Computed values

Formula	System	Functional	Remark	Result
wurtzite GaN containing 50 at.% gadolinium relative to total cations	0 GPa, one Ga$_{24}$Gd$_{24}$N$_{48}$ quasirandom supercell, lowest of the unconstrained ferroelectric switching paths found, 48 formula units	HSE06 on r2SCAN+rVV10 geometries	4f levels left out	theoretical electronic band gap (at the transition state) 2.6 eV
antipolar orthorhombic (Pbca) Hf0.5Zr0.5O2 with Y on 6.25% of the cation sites and compensating vacancies on 1.56% of the O sites	clamped to the polar phase's (111) plane at +2% biaxial strain, in its own lowest orientation, one quasi-random Hf15Zr15Y2O63 cell	HSE06 on r2SCAN+rVV10 geometries	not checked against measurements	theoretical electronic band gap (counting any defect levels) 5.2 eV
the 180° domain wall on (21-30) in wurtzite CuBr	an IDB* with a kink every 2½ cells, whose step moves those kinks, at +3% biaxial strain across the polar axis	HSE06 on r2SCAN+rVV10 geometries	not checked against measurements; small changes of the gap are unreliable	theoretical electronic band gap (of a single domain, on the supercell's k-mesh) 2.2 eV; theoretical electronic band gap (with the walls, on the supercell's k-mesh) 2.2 eV; ΔE$_v$ (relative to single domain) -0.04 eV; ΔE$_{CBM}$ (vs. single domain) -0.05 eV
perovskite polymorph of BaTiO$_3$	(111) film coherently strained by 0% in plane, Cm space group	DD-PBE0 on r2SCAN+rVV10 geometries	not checked against measurements; functionals give different space groups	theoretical electronic band gap 3.8 eV
ZrO$_2$ in the polar orthorhombic Pca2_1 structure with La replacing 6.25% of the cations and O vacancies on 1.56% (compensating) and 1.56% (uncompensated) of the O sites	zero stress, single Zr$_{30}$La$_2$O$_{62}$ SQS, homogeneous polarization switching via Pbcm, O ions crossing the cation planes	HSE06 on r2SCAN+rVV10 geometries	an electronic state is unsure; a structure wasn't relaxed in its final electronic state	theoretical electronic band gap (at the transition state) 1.7 eV
monoclinic P21/c HfO$_2$ with 3.12% cation-site Co doping and 1.56% of O sites vacant for charge compensation	zero stress, one Hf$_{31}$CoO$_{63}$ special quasirandom structure (SQS)	HSE06	not checked against measurements	theoretical electronic band gap (counting any defect levels) 4.7 eV
TiO$_2$ (anatase, 8 f.u.) with Ti partially replaced by 2 Ga and 1 W	most stable ordering identified (Cm), optimized at zero stress	LDA	not checked against measurements	theoretical electronic band gap 2.2 eV
rutile cell of 8 TiO$_2$ formula units with 2 Ti replaced with Lu and 1 O atom removed	most stable configuration found, fully relaxed cell, orthorhombic Imm2	DD-PBE0 on r2SCAN+rVV10 geometries	not checked against measurements; 4f levels left out	theoretical electronic band gap 4.2 eV
rock salt Al0.75Sc0.25N with compensating vacancies on 4.17% of the cation sites and compensating vacancies on 4.17% of the N sites	zero stress, one Al$_{34}$Sc$_{12}$N$_{46}$ special quasirandom structure (SQS)	HSE06 on r2SCAN+rVV10 geometries	this method missed its lab check	theoretical electronic band gap (counting any defect levels) 2.6 eV
anatase TiO2	(001) film clamped to the lattice of SrVO3, space group I41/amd	DD-PBE0 on r2SCAN+rVV10 geometries	not checked against measurements	theoretical electronic band gap 3.4 eV
perovskite polymorph of LaScO$_3$	coherently strained (001) film, biaxial ε$_∥$ = -2%, P21/m symmetry	HSE06 on r2SCAN+rVV10 geometries	not checked against measurements	theoretical electronic band gap 5.9 eV
wurtzite Al$_{0.67}$Sc$_{0.33}$N co-doped with Mg on 4.17% of cation sites and O on 4.17% of anion sites	0 GPa, one Al$_{30}$Sc$_{16}$Mg$_2$N$_{46}$O$_2$ quasirandom supercell, lowest of the unconstrained ferroelectric switching paths found, 48 formula units	HSE06 on r2SCAN+rVV10 geometries	-	theoretical electronic band gap (at the transition state) 2.9 eV